FeOCl (Imma) by r2SCAN+rVV10 → calculated density 3.78 g/cm^3, cohesive energy per atom 4.40 eV atom⁻¹; vs experiment: FeOCl (Pmmn): density = 3.606 g/cm³ (single crystal, X-ray density)